Simulation summary

α-cristobalite SiO₂(101) surface with 4.9 single silanol groups per nm², surface O atom (bonded to Si, and to Hf of the adsorbate; 0.1 Å above the adsorbate-free surface's top heavy atom) beside the adsorbed product of the step O-Hf(MeCp)2(OMe)* + H2O + H2O → O-Hf(MeCp)2(OH)* + MeOH + H2O (earlier: Hf(MeCp)2Me(OMe) binds at O-H and loses Me as CH4), at a coverage of 0.61/nm² / r2SCAN ΔSCF on r2SCAN+rVV10 geometries (remark: its lab check passed, but had no case like this; the product may have lower forms) / O 1s XPS binding energy referred to the vacuum level of the surface before adsorption and calibrated to a single measured peak 536.46 eV / EB(O 1s) − EB(substrate O 1s) -1.51 eV / initial-state part of BE(O 1s) − BE(substrate O 1s) -0.76 eV / ΔBE_final(O 1s) vs. substrate peak -0.75 eV
clean Rh(111) surface, O atom (bonded to C, and to 2 Rh of the surface) of intact adsorbed acetone, at a coverage of 1.01/nm² / r2SCAN ΔSCF on r2SCAN+rVV10 geometries / binding energy Eb of the oxygen 1s level with respect to the Fermi energy after calibration to one experimental line 530.41 eV
Ru(0001)-(2×2) with 0.25 ML of O in hcp sites, surface O atom (bonded to Ru, and to C of the adsorbate; 1.0 Å above the adsorbate-free surface's top heavy atom) beside intact adsorbed 1,3-dimethylimidazol-2-ylidene, at a coverage of 0.99/nm² / r2SCAN ΔSCF on r2SCAN+rVV10 geometries (remark: its lab check passed, but had no case like this; a bond of the surface opens) / binding energy Eb of the oxygen 1s level with respect to the Fermi energy after calibration to one experimental line 531.52 eV
bare rutile-phase SnO₂ (110) substrate, surface O atom (bonded to 3 Sn, and to Hf of the adsorbate; 1.3 Å below the adsorbate-free surface's top heavy atom) beside the adsorbed product of the step HfCl4 → HfCl3* + Cl*, at a coverage of 0.78/nm² / PBEsol ΔSCF on r2SCAN+rVV10 geometries (remark: its lab check passed, but had no case like this; the product may have lower forms) / O 1s XPS binding energy referred to the vacuum level of the surface before adsorption and calibrated to a single measured peak 537.32 eV / EB(O 1s) − EB(substrate O 1s) 0.49 eV